First-principles data

[DFT-HSE06] cubic BAs (space group F-43m), Na on B's site, charge -2, Na relaxed off the site, like an interstitial beside a vacancy (remark: from a small supercell, whose images affect the defect strongly): d(Na–B) for the 3 closest B neighboring Na or its starting site = 2.35 Å, d(Na–As) for the 3 closest As neighboring Na or its starting site = 2.37 Å, length of the 4th to 6th shortest Na···As contacts among As atoms neighboring Na or its site before relaxation = 2.69 Å, sodium–arsenic separation for the 7th closest As in the combined coordination environment of Na and its unrelaxed site = 3.50 Å